DFT results

When a Pd-for-Ga substitution in beta-Ga$_{2}$O$_{3}$ (q = +1 defect at the Ga(oct) position) is calculated with PBEsol, the on-site force constant of Pd (softest direction) is 34.5 eV/Å², the on-site force constant of Pd (intermediate direction) is 41.0 eV/Å² and the on-site force constant of Pd (stiffest direction) is 42.8 eV/Å².